Calculated properties

Task: estimate the binary-encounter-Bethe (BEB) theory on Hartree-Fock orbitals with an ωB97M-V threshold result for gaseous InEt2 (name: diethylindium) (remark: this method missed its lab check).
Answer: maximum total ionisation cross section by electron impact 16.0 Å²

Task: estimate the binary-encounter-Bethe (BEB) theory on G0W0 levels//ωB97X-D3(BJ) result for gaseous BaMe2 (name: dimethylbarium) (remark: this method missed its lab check; too low, as an outer core shell is left out).
Answer: maximum total ionisation cross section by electron impact 14.6 Å²